First-principles data

| Crystal | Space group | Functional | Theoretical minimum direct energy gap [eV] | Volumetric mass density [g/cm³] | Formation energy ΔE$_{cp}$ relative to the most competing phases [meV atom⁻¹] |
|---|---|---|---|---|---|
| ScHICl | Cmc2$_1$, orthorhombic | HSE06+D3 | 3.46 | 4.49 | 7 |